| crystal | symmetry | case | theory | remark | result |
|---|---|---|---|---|---|
| monoclinic O6Si2Sn | C2 | under uniaxial strain of -2% in the [100] direction | rigid-ion Morse (force field) | - | ΔE vs. the undeformed cell 0.783 meV atom⁻¹; uniaxial tensile stress (negative in compression) -0.803 GPa |
| monoclinic Al2LaLu5O12 | Cm | - | SevenNet-0 (machine-learned potential) | - | lowest optical phonon frequency at Γ (imaginary shown as negative) 63.75 cm-1 |
| tetragonal Pb3SeTe2 | I4/mmm | - | PBE | doubtful: it includes the strain energy of another functional's geometry | formation energy -0.42 eV per atom |
| hexagonal AlOs3SiY | P63/mmc | - | MACE-MPA-0 (machine-learned potential) | - | shear modulus (VRH average) 66.42 GPa; VRH Young's modulus 179.2 GPa; C11 270.8 GPa; C12 160.1 GPa; C13 154.8 GPa; C33 301.1 GPa |